Simulation summary

crystal & symmetry & system & functional & remark & result & lab value \\
\hline
CeNiGa6 & P4/mmm & - & hybrid DFT (HSE06) & doubtful: a missing or small moment may come from starting with too little spin, or none & density of states within about 0.4 eV of the Fermi level 0.562 states/eV per atom & - \\
Mg3Ni5O8 & R-3m & - & LDA+U & not the ground state & largest spin moment on one atom 1.721 μB & - \\
Cr3Pt2Au3 & Cmmm & - & r2SCAN+rVV10 & not the ground state & density of states within about 0.4 eV of the Fermi level 0.716 states/eV per atom; spin polarisation near the Fermi level 59.86 %; largest spin moment on one atom 3.775 μB; energy of mixing from Cr3Pt5 and Cr3Au5 in the Cmmm structure 32.97 meV/atom & - \\
Ba3V2O8 & R-3m & Mg substituting for V, 1 in 4 & r2SCAN+rVV10 & - & calculated widest gap near the Fermi level 2.333 eV; calculated gap between filled and empty levels 0.742 eV & undoped Ba3V2O8 (rhombohedral, R-3m): optical gap = 4.0 eV (fundamental absorption boundary, optical absorption) \\